When Al4PAs2Sb [P-42m] is calculated with DFT-r2SCAN, the C13 is 53.45 GPa, the C33 is 112.6 GPa, the C44 is 54.86 GPa, the ν_VRH is 0.255, the HV (empirical estimate) is 6.448 GPa and the polycrystalline longitudinal elastic wave velocity vl is 6.023 km s⁻¹.
We ran DFT-PBEsol on TaHfC2 [R3m] and found that its C13 is 148.1 GPa, its C33 is 611.5 GPa, its C44 is 121.6 GPa, its ħω_p (directional average) is 4.098 eV, its intraband plasma energy for polarisation parallel to the basal plane is 4.646 eV and its bare c-axis plasma frequency ωp,c is 2.687 eV.
We ran DFT-HSE06 on Na6OS2 [P-3m1] and found that its C13 is 24.13 GPa, its C33 is 62.58 GPa, its C44 is 26.21 GPa, its ν_VRH is 0.230, its polycrystalline longitudinal elastic wave velocity vl is 5.491 km s⁻¹ and its S-wave velocity of the polycrystalline material is 3.250 km s⁻¹.
When RuPdSi2 [P4/mmm] is calculated with DFT-PBEsol, the C13 is 192.1 GPa, the C33 is 241.9 GPa, the C44 is 61.19 GPa, the ħω_p (directional average) is 5.639 eV, the intraband plasma energy for polarisation parallel to the basal plane is 5.634 eV and the bare c-axis plasma frequency ωp,c is 5.651 eV.
When In3AlP3Sb [R3m] is calculated with DFT-PBEsol, the C13 is 37.38 GPa, the C33 is 118.1 GPa, the C44 is 26.97 GPa, the ν_VRH is 0.292, the HV (empirical estimate) is 4.581 GPa and the polycrystalline longitudinal elastic wave velocity vl is 4.710 km s⁻¹.
When Y2Sc3In2N7 [R3m] is calculated with DFT-PBEsol, the C13 is 98.11 GPa, the C33 is 357.0 GPa, the C44 is 97.00 GPa, the ν_VRH is 0.250, the polycrystalline longitudinal elastic wave velocity vl is 7.461 km s⁻¹ and the S-wave velocity of the polycrystalline material is 4.309 km s⁻¹.
We ran N12 on BeOsSi [I4mm] and found that its C13 is 119.8 GPa, its C33 is 579.2 GPa, its C44 is 228.4 GPa, its ν_VRH is 0.189, its polycrystalline longitudinal elastic wave velocity vl is 6.884 km s⁻¹ and its S-wave velocity of the polycrystalline material is 4.261 km s⁻¹.
We ran rev-vdW-DF2 on AsSeBr [P3m1] and found that its C13 is 13.07 GPa, its C33 is 32.88 GPa, its C44 is 11.16 GPa and its ν_VRH is 0.256.
We ran DFT-PBEsol on CuGaSiSe4 [I-4] and found that its C13 is 37.50 GPa, its C33 is 67.08 GPa, its C44 is 38.67 GPa, its ν_VRH is 0.254, its polycrystalline longitudinal elastic wave velocity vl is 3.962 km s⁻¹ and its S-wave velocity of the polycrystalline material is 2.275 km s⁻¹.
We ran DFT-PBEsol on CuAl3As2Se2 [P-4m2] and found that its C13 is 57.32 GPa, its C33 is 100.6 GPa, its C44 is 43.03 GPa, its ν_VRH is 0.300, its polycrystalline longitudinal elastic wave velocity vl is 5.249 km s⁻¹ and its S-wave velocity of the polycrystalline material is 2.804 km s⁻¹.
When Hf2WPd [P4/mmm] is calculated with DFT-HSE06, the C13 is 115.8 GPa, the C33 is 244.0 GPa, the C44 is 61.22 GPa, the ν_VRH is 0.339, the polycrystalline longitudinal elastic wave velocity vl is 4.101 km s⁻¹ and the S-wave velocity of the polycrystalline material is 2.025 km s⁻¹.
When YInW2O8 [P-3m1] is calculated with DFT-PBEsol, the C13 is 19.07 GPa, the C33 is 36.99 GPa, the C44 is 8.02 GPa, the ν_VRH is 0.340, the polycrystalline longitudinal elastic wave velocity vl is 3.125 km s⁻¹ and the S-wave velocity of the polycrystalline material is 1.537 km s⁻¹.
We ran DFT-PBEsol on CoAl4 [R-3m] and found that its C13 is 76.27 GPa, its C33 is 164.9 GPa, its C44 is 56.45 GPa, its maximum local spin moment is 0.582 μB, its ν_VRH is 0.280 and its polycrystalline longitudinal elastic wave velocity vl is 6.765 km s⁻¹.
When Sc3CoAu2 [P4/mmm] is calculated with DFT-PBEsol, the C13 is 102.0 GPa, the C33 is 160.2 GPa, the C44 is 49.41 GPa, the maximum local spin moment is 0.715 μB, the ν_VRH is 0.341 and the polycrystalline longitudinal elastic wave velocity vl is 4.336 km s⁻¹.
We ran DFT-PBEsol on Al2BP2As [I-4m2] and found that its C13 is 67.94 GPa, its C33 is 184.1 GPa, its C44 is 61.11 GPa, its ν_VRH is 0.266, its HV (empirical estimate) is 8.147 GPa and its polycrystalline longitudinal elastic wave velocity vl is 7.372 km s⁻¹.
When YPtAs [P-6m2] is calculated with DFT-PBEsol, the C13 is 68.69 GPa, the C33 is 129.5 GPa, the C44 is 49.48 GPa, the ħω_p (directional average) is 4.184 eV, the intraband plasma energy for polarisation parallel to the basal plane is 3.826 eV and the bare c-axis plasma frequency ωp,c is 4.823 eV.
We ran DFT-PBEsol on ZnGa2SnN4 [I-42m] and found that its C13 is 135.9 GPa, its C33 is 241.3 GPa, its C44 is 121.5 GPa, its ν_VRH is 0.286, its polycrystalline longitudinal elastic wave velocity vl is 6.607 km s⁻¹ and its S-wave velocity of the polycrystalline material is 3.615 km s⁻¹.
When Li4AgI5 [R3m] is calculated with DFT-PBEsol, the C13 is 13.28 GPa, the C33 is 26.58 GPa, the C44 is 4.44 GPa, the ν_VRH is 0.375, the polycrystalline longitudinal elastic wave velocity vl is 2.499 km s⁻¹ and the S-wave velocity of the polycrystalline material is 1.118 km s⁻¹.
When Zr2S [P-3m1] is calculated with DFT-r2SCAN, the C13 is 100.7 GPa, the C33 is 200.4 GPa, the C44 is 75.69 GPa, the ν_VRH is 0.316, the polycrystalline longitudinal elastic wave velocity vl is 5.822 km s⁻¹ and the S-wave velocity of the polycrystalline material is 3.018 km s⁻¹.
We ran DFT-r2SCAN on TiNb3 [P4/mmm] and found that its C13 is 129.0 GPa, its C33 is 222.4 GPa, its C44 is 25.49 GPa, its ν_VRH is 0.403, its polycrystalline longitudinal elastic wave velocity vl is 5.152 km s⁻¹ and its S-wave velocity of the polycrystalline material is 2.081 km s⁻¹.
We ran DFT (LDA) on Hf2Al [I4/mmm] and found that its C13 is 122.3 GPa, its C33 is 132.2 GPa, its C44 is 118.0 GPa, its ν_VRH is 0.352, its polycrystalline longitudinal elastic wave velocity vl is 4.006 km s⁻¹ and its S-wave velocity of the polycrystalline material is 1.917 km s⁻¹.
We ran DFT-PBEsol on Ga2BP3 [P3m1] and found that its C13 is 48.37 GPa, its C33 is 240.1 GPa, its C44 is 59.79 GPa, its ν_VRH is 0.232, its HV (empirical estimate) is 9.896 GPa and its polycrystalline longitudinal elastic wave velocity vl is 6.917 km s⁻¹.
When K3In2I5 [I4/mmm] is calculated with DFT-PBEsol, the C13 is 3.72 GPa, the C33 is 35.87 GPa, the C44 is 2.68 GPa, the ν_VRH is 0.312, the polycrystalline longitudinal elastic wave velocity vl is 2.406 km s⁻¹ and the S-wave velocity of the polycrystalline material is 1.258 km s⁻¹.
We ran DFT-PBEsol on In4C2SSe [I-4] and found that its C13 is 67.31 GPa, its C33 is 108.0 GPa, its C44 is 51.35 GPa, its ν_VRH is 0.308, its polycrystalline longitudinal elastic wave velocity vl is 4.725 km s⁻¹ and its S-wave velocity of the polycrystalline material is 2.490 km s⁻¹.